Q: What does PBE+D3(BJ) give for gamma-CuBr (F-43m) (started as I-4m2)?
A: The energy relative to the P63/mmc structure is -31.58 meV/atom.

Q: What does PBE+D3(BJ) give for BaH2 (No. 225) (remark: doubtful: it includes the strain energy of another functional's geometry)?
A: The energy relative to the P63/mmc structure is 33.09 meV/atom.

Q: What does r2SCAN+rVV10 give for InS (P63/mmc) (started as NiAs type) (remark: doubtful: it includes the strain energy of another functional's geometry)?
A: The energy relative to the P63/mmc structure is 187.5 meV/atom.

Q: What does GFN1-xTB (tight binding) give for rhombohedral graphite (C) (R-3m) (started as R-3m (form 2))?
A: The energy relative to the P63/mmc structure is -0.01 meV/atom.

Task: estimate the LDA result for GaS (Fm-3m) (remark: doubtful: it includes the strain energy of another functional's geometry).
Answer: energy relative to the P63/mmc structure 193.5 meV/atom

Q: What does r²SCAN give for R8 Ge (remark: doubtful: it includes the strain energy of another functional's geometry)?
A: The energy relative to the P63/mmc structure is 170.0 meV/atom.

Q: What does EAM (force field) give for Ag (R-3m)?
A: The energy relative to the P63/mmc structure is 0.06 meV/atom.

Q: What does r²SCAN give for HfN (P63/mmc) (started as NiAs type) (remark: doubtful: it includes the strain energy of another functional's geometry)?
A: The energy relative to the P63/mmc structure is 327.6 meV/atom.

Task: estimate the PBE+D3 result for BiHgO2 (No. 12) (remark: doubtful: it includes the strain energy of another functional's geometry).
Answer: energy relative to the P63/mmc structure -140.9 meV/atom

Q: What does rev-vdW-DF2 give for BN (Fmm2)?
A: The energy relative to the P63/mmc structure is -0.02 meV/atom.

Task: estimate the LDA result for delta-MoN (P63mc) (remark: doubtful: it includes the strain energy of another functional's geometry).
Answer: energy relative to the P63/mmc structure -7.17 meV/atom

Q: What does revPBE give for NaS (No. 221) (remark: doubtful: it includes the strain energy of another functional's geometry)?
A: The energy relative to the P63/mmc structure is 358.4 meV/atom.

Task: estimate the PET-OMAD-S (machine-learned potential) result for TiGe (No. 194) (from an initial WZ structure).
Answer: energy relative to the P63/mmc structure 0.00 meV/atom

Task: estimate the LDA result for WC-type NbN (remark: doubtful: it includes the strain energy of another functional's geometry).
Answer: energy relative to the P63/mmc structure -26.67 meV/atom

Q: What does GFN1-xTB (tight binding) give for bcc Sn (Im-3m)?
A: The energy relative to the P63/mmc structure is -1140 meV/atom.

Q: What does PBE give for h-MgO (P63/mmc) (started as wurtzite) (remark: doubtful: it includes the strain energy of another functional's geometry)?
A: The energy relative to the P63/mmc structure is -0.09 meV/atom.

Task: estimate the GFN1-xTB (tight binding) result for wurtzite GeC (P63mc) (started as wurtzite).
Answer: energy relative to the P63/mmc structure -140.1 meV/atom

Q: What does non-SCC DFTB (tight binding) give for α-quartz SiO2?
A: The energy relative to the P63/mmc structure is -28.69 meV/atom.

Q: What does SevenNet-l3i5 (machine-learned potential) give for zinc-blende BP (remark: doubtful: it includes the strain energy of another functional's geometry)?
A: The energy relative to the P63/mmc structure is -366.4 meV/atom.

Task: estimate the PET-OMAD-S+D3(BJ) (machine-learned potential) result for Cs2Te (No. 43).
Answer: energy relative to the P63/mmc structure 82.68 meV/atom

Q: What does PET-MAD-S 1.6 (machine-learned potential) give for gamma-K2CO3?
A: The energy relative to the P63/mmc structure is -14.86 meV/atom.

Task: estimate the LDA result for InTe (No. 160).
Answer: energy relative to the P63/mmc structure -2.85 meV/atom

Q: What does r²SCAN give for rock-salt ScN (remark: doubtful: it includes the strain energy of another functional's geometry)?
A: The energy relative to the P63/mmc structure is -120.8 meV/atom.

Q: What does r²SCAN give for CuTa (No. 221) (remark: doubtful: it includes the strain energy of another functional's geometry)?
A: The energy relative to the P63/mmc structure is -408.7 meV/atom.

Q: What does MS2 give for zinc-blende CrSb (remark: doubtful: it includes the strain energy of another functional's geometry)?
A: The energy relative to the P63/mmc structure is 607.4 meV/atom.

Task: estimate the PBEsol result for PtSb (No. 194) (from an initial WZ structure).
Answer: energy relative to the P63/mmc structure 273.7 meV/atom

Task: estimate the PBEsol+D3(BJ) result for CuSe (P63/mmc) (started as NiAs type) (remark: doubtful: it includes the strain energy of another functional's geometry).
Answer: energy relative to the P63/mmc structure -53.86 meV/atom

Q: What does rev-vdW-DF2 give for orthorhombic TiBaO3 (remark: doubtful: it includes the strain energy of another functional's geometry)?
A: The energy relative to the P63/mmc structure is -12.04 meV/atom.

Task: estimate the SCAN result for TiSb (No. 194) (from an initial WZ structure) (remark: doubtful: it includes the strain energy of another functional's geometry).
Answer: energy relative to the P63/mmc structure 398.5 meV/atom

Task: estimate the PET-MAD-S 1.6+D3(BJ) (machine-learned potential) result for ZnS (P63/mmc) (started as NiAs type).
Answer: energy relative to the P63/mmc structure 21.41 meV/atom

Q: What does PBE give for FeAs (No. 225) (remark: not the ground state; doubtful: it includes the strain energy of another functional's geometry)?
A: The energy relative to the P63/mmc structure is 359.7 meV/atom.

Q: What does SCAN give for A15 V3Ga (Pm-3n) (remark: doubtful: it includes the strain energy of another functional's geometry)?
A: The energy relative to the P63/mmc structure is -82.51 meV/atom.